First-principles data

* MgAl2SnO6 (No. 146): PBEsol electron band mass 0.36 m_0
* FrInO2 (No. 122), under uniaxial strain of -2% in the [100] direction: PET-MAD-S 1.6 (machine-learned potential) energy relative to the unstrained structure 1.378 meV atom⁻¹, uniaxial stress (tension positive) -0.974 GPa
* HfGeS (No. 129): PET-OMAD-S (machine-learned potential) ΔEf -1.18 eV atom⁻¹
* CoNiAu2Sn8 (No. 139): LDA (remark: doubtful: it includes the strain energy of another functional's geometry) alloy formation enthalpy from the P4/mmm parent compounds CoAuSn4 and NiAuSn4 -0.213 meV atom⁻¹
* Co2Pt2IrAl (No. 99): r2SCAN atomic volume 13.4 Å³ per atom
* Sr2Ca2Ru4SiGe3 (No. 107): r2SCAN electronic DOS in a window of about ±0.4 eV centered on the Fermi energy 0.389 states/eV per atom, max. Γ phonon freq. (computed cell) 367.9 cm-1, alloy formation enthalpy from the P4mm parent compounds SrCaRu2Ge2 and SrCaRu2Si2 -4.131 meV atom⁻¹
* GaTaO4 (gallium orthotantalate) (No. 65), under uniaxial strain of +2% in the [010] direction: optB88-vdW atomic volume 11.3 Å³ per atom
* IrRhIn2 (No. 225): PBEsol+SOC electronic DOS in a window of about ±0.2 eV centered on the Fermi energy 0.579 states/eV per atom, average Fermi velocity 3.857 10⁵ m/s
* ZnSeF (C2), +2.4% biaxial strain in the (001) plane: HSE06 calculated Eg (direct) 2.902 eV, energy relative to the unstrained structure 4.120 meV atom⁻¹, average of the two in-plane principal stresses (tension taken as positive) 1.176 GPa
* CdNbPd2 (No. 123): PBEsol Debye temperature derived from elastic moduli 331.4 K
* Al2GeTe (No. 122), +2.25% shear deformation between [100] and [001]: r2SCAN lowest zone-center optical phonon frequency (negative if imaginary) 77.74 cm-1, average high-frequency dielectric constant 10.09, orientationally averaged refractive index in the long-wavelength limit 3.176
* SrPd2SiP (No. 107): HSE12 calculated bandgap energy 0.00 eV